Ag3Sn4 (P-3m1) was studied in PBEsol, where its formation energy equals 0.04 eV/atom.

Ga4BN2As3 (R3m) was studied in PBEsol, where its formation energy equals 0.25 eV/atom.